First-principles data

[PBEsol, with HSE06's band energies] zinc telluride [F-43m], carriers: both: ambipolar electron-hole mobility = 250.7 cm² V⁻¹ s⁻¹
[Boltzmann equation in r2SCAN, with Co's mass set to 192.2] Ba3Co(CN)3 [P63/m], temperature: 300, mass of: Co, mass: 192.2: wave-like tunneling fraction of the lattice thermal conductivity at 300 K from the Boltzmann transport equation in r2SCAN with the mass of one element altered = 4.72 %, four-phonon contribution to the total scattering rate of heat-carrying phonons at 300 K with one element's mass modified (BTE, r2SCAN) = 19.9 %, phonon MFP at 50% κL accumulation at 300 K from the r2SCAN BTE with the atomic mass of one element modified = 50.1 nm, κL along a at 300 K (BTE, r2SCAN, one element's mass modified) = 2.42 W/mK, phonon thermal conductivity along the b axis at T = 300 K from r²SCAN Boltzmann transport calculations with the mass of one atomic species modified = 2.42 W/mK, c-axis lattice thermal conductivity at 300 K from the Boltzmann transport equation in r2SCAN with the atomic mass of one element altered = 4.08 W/mK
[r2SCAN+rVV10] Pb2B2O5 [P21/c]: mass per unit volume = 6.95 g/cm³, energy relative to the most stable decomposition products = 26 meV/atom, E_coh per atom = 5.70 eV atom⁻¹
[DFT (r2SCAN)] MnBO3 [C2/c]: volume = 9.1 A^3/atom
[DFT (r2SCAN)] ordered YMg0.5Zn1.5 [P-3m1]: E_form = -0.36 eV atom⁻¹
[r2SCAN+U with independent particles and r2SCAN+U's gap] Na4Cu3FeO8 [R-3m]: polarization anisotropy of the absorption onset = 0.12 eV, high-frequency dielectric constant ε∞ in the independent-particle approximation = 7.13, linear absorption coefficient at a wavelength of 589 nm = 25.81 per μm, theoretical maximum solar cell efficiency for a film 30 nm thick = 9.47 %
[r2SCAN+rVV10] BiMnO3 [Pnma], (100) surface: ionization potential = 4.99 eV
[DFT (r2SCAN)] actinium hafnium nitride AcHf2N3 [Immm], (105) surface: E_surf = 1.41 J/m²
[phonons alone in r2SCAN, at 300 K] SrMgAl intermetallic [Imma]: r2SCAN electron mean free path at 300 K, including any spin-orbit correction = 6.5 nm, electron-phonon resistivity ρe-ph at T = 300 K = 23.96 μΩ cm
[r2SCAN+U+V] BaCuZnF7 [P21/c], element: Cu: average U value from linear response theory with r²SCAN = 5.22 eV, average metal–ligand intersite Hubbard V from linear response (r2SCAN) = 1.07 eV
[DFT (r2SCAN)] hafnium nickel arsenide Hf4NiAs [I422]: bulk modulus K = 143 GPa
[hybrid DFT (HSE06)] copper mercury aluminum sulfide CuHg2AlS4 [I-42m]: computed bandgap energy = 1.44 eV